Computed values

With r2SCAN+rVV10 shifted to the HSE06 gap, we obtain for C6H9N3S3 (P63/m) a refractive index perpendicular to the c axis at 589 nm of 2.08 and an index of refraction along c at a wavelength of 589 nm of 1.63.
Calculations on Ba1 I1 Sb1 Sr1 (R3m) with r2SCAN+rVV10 shifted to the HSE06 gap yield a refractive index perpendicular to the c axis at 589 nm of 3.05 and an index of refraction along c at a wavelength of 589 nm of 2.86.
With r2SCAN+rVV10 shifted to the HSE06 gap, we obtain for K2 Li1 Te4 U1 (P2/m) an index of refraction along b at a wavelength of 589 nm of 2.57, a refractive index (589 nm, 45° from c) of 2.46 and a refractive index at 589 nm in a direction 28° from the a axis of 2.97.
With r2SCAN shifted to the HSE06 gap, we obtain for P4 Si1 Sr3 (Pnma) a n (E ∥ a, λ = 589 nm) of 4.02, an index of refraction along b at a wavelength of 589 nm of 4.78 and an index of refraction along c at a wavelength of 589 nm of 3.67.
Calculations on KTaOBr4 (C2) with r2SCAN+rVV10 shifted to the HSE06 gap yield an index of refraction along b at a wavelength of 589 nm of 2.06, a refractive index (589 nm, 27° from c) of 2.23 and a refractive index at 589 nm in a direction 10° from the a axis of 2.26.
With r2SCAN+rVV10 shifted to the HSE06 gap, we obtain for Cs2 S1 (P63/mmc) a refractive index perpendicular to the c axis at 589 nm of 2.14 and an index of refraction along c at a wavelength of 589 nm of 2.05.
With r2SCAN+rVV10 shifted to the HSE06 gap, we obtain for I3 Ir1 Te6 (R-3c) a refractive index perpendicular to the c axis at 589 nm of 3.89 and an index of refraction along c at a wavelength of 589 nm of 4.37.
Calculations on Br3 Ce2 O1 (C2/m) with r2SCAN+rVV10 shifted to the HSE06 gap yield an index of refraction along b at a wavelength of 589 nm of 1.73, a refractive index (589 nm, 14° from c) of 2.09 and a refractive index at 589 nm in a direction 14° from the a axis of 2.21.
With r2SCAN+rVV10 shifted to the HSE06 gap, we obtain for Eu1 Rb1 Sb1 (P4/nmm) a refractive index perpendicular to the c axis at 589 nm of 1.97 and an index of refraction along c at a wavelength of 589 nm of 2.37.
With r2SCAN+rVV10 shifted to the HSE06 gap, we obtain for RbMnScTe3 (Cmcm) a n (E ∥ a, λ = 589 nm) of 3.64, an index of refraction along b at a wavelength of 589 nm of 2.80 and an index of refraction along c at a wavelength of 589 nm of 3.68.
With r2SCAN shifted to the HSE06 gap, we obtain for ordered Rb0.5K0.5C (Pnma) a n (E ∥ a, λ = 589 nm) of 1.61, an index of refraction along b at a wavelength of 589 nm of 1.80 and an index of refraction along c at a wavelength of 589 nm of 1.62.
With r2SCAN+rVV10 shifted to the HSE06 gap, we obtain for Rb1 S3 Te1 (P-1) a n(589 nm) at 22° from the b axis of 2.30, a refractive index at 589 nm in a direction 23° from the a axis of 2.92 and a refractive index (589 nm, 45° from c) of 3.15.